{"compound": "trigonal In6N4PAs", "space_group": "No. 156", "method": "OFR2", "calculated band gap [eV]": 0.0}
{"compound": "orthorhombic Zn4HgS3Se2", "space_group": "No. 44", "method": "HSEsol+SOC", "calculated band gap [eV]": 1.7}
{"compound": "triclinic InSbS3Se", "space_group": "No. 1", "method": "hybrid DFT (HSE06)", "calculated band gap [eV]": 2.8}
{"compound": "monoclinic Sn2ZrHfS8", "space_group": "No. 12", "method": "DFT (r2SCAN)", "calculated band gap [eV]": 0.7}
{"compound": "monoclinic YSrF5", "space_group": "No. 15", "method": "DFT (PBEsol)", "calculated band gap [eV]": 7.2}
{"compound": "rhombohedral IrSnF6", "space_group": "No. 148", "method": "DFT (PBEsol)", "calculated band gap [eV]": 0.0}
{"compound": "tetragonal InPd6V", "space_group": "No. 123", "system": "P = 10 GPa", "method": "rVV10", "calculated band gap [eV]": 0.0}
{"compound": "LiNbO3-type TiMgO3", "system": "(0001) in-plane biaxial strain of -2%", "method": "DD-RSH-CAM", "calculated band gap [eV]": 6.7, "experimental value": "unstrained TiMgO3 (geikielite, R-3): band gap = 3.7 eV"}
{"compound": "Ge2PbC2", "space_group": "Ima2", "method": "DFT (r2SCAN)", "calculated band gap [eV]": 0.0}
{"compound": "LaCu2Ga2", "space_group": "P4/nmm", "system": "on the lattice of SrCu2Ga2", "method": "DFT (r2SCAN)", "calculated band gap [eV]": 0.0}
{"compound": "trigonal Zn2PbSeTe2", "space_group": "No. 156", "method": "DFT (PBEsol)", "calculated band gap [eV]": 0.5}
{"compound": "orthorhombic GaAl2YN4", "space_group": "No. 65", "method": "revTPSS", "calculated band gap [eV]": 2.0}
{"compound": "tetragonal CHN", "system": "P = 0.5 GPa", "method": "MGGAC", "calculated band gap [eV]": 7.6}
{"compound": "hexagonal ZnSe", "system": "uniaxial [1-100] strain of -2.25%, laterally clamped", "method": "GW (G0W0 from HSE06)", "calculated band gap [eV]": 2.9, "experimental value": "unstrained ZnSe (wurtzite, P63mc): band gap = 2.83 eV"}
{"compound": "MgBeMn2Te4", "space_group": "Cm", "method": "hybrid DFT (HSE06)", "calculated band gap [eV]": 2.5}
{"compound": "tetragonal WNb5", "space_group": "No. 123", "method": "MS2", "calculated band gap [eV]": 0.0}